compound & symmetry & system & theory & remark & result \\
\hline
Al2YLuO6 & No. 44 & - & PBEsol & - & S-wave velocity of the polycrystalline material 3.857 km s⁻¹; θD from the mean sound velocity 594.1 K \\
Ga2InAs3 & No. 186 & - & PET-OMat-S (machine-learned potential) & - & Voigt–Reuss–Hill shear modulus 31.54 GPa; Hill Young's modulus EH 79.22 GPa; elastic tensor component C11 98.26 GPa; elastic tensor component C12 38.20 GPa; elastic tensor component C13 23.64 GPa; elastic tensor component C33 119.6 GPa \\
villiaumite (NaF) & - & +1% uniaxial strain parallel to [110] & PBE & - & lowest q = 0 optical phonon frequency ν_opt (minus sign if imaginary) 218.0 cm⁻¹ \\
SrBaO2 & No. 74 & P-1 ordering & SevenNet-0 (machine-learned potential) & - & total energy with respect to the R-3m-ordered phase 15.06 meV/atom \\
MnPtAgGe & F-43m & - & PBEsol & - & density of states within about 0.2 eV of the Fermi energy 0.360 states/eV per atom; average electron speed at the Fermi level 5.783 10⁵ m/s; spin polarisation in the vicinity of the Fermi level -0.75 %; largest local spin magnetic moment μ_spin 3.784 μ_B \\
cubic ZrCaO3 & No. 221 & - & revPBE & - & calculated E_gap 3.34 eV \\
SnAsBr & No. 156 & - & LDA & without LO-TO splitting & highest Γ-point phonon frequency 213 cm⁻¹ \\
SrGeO3 & No. 155 & - & PBEsol & doubtful: it includes the strain energy of another functional's geometry & formation energy -2.08 eV/atom \\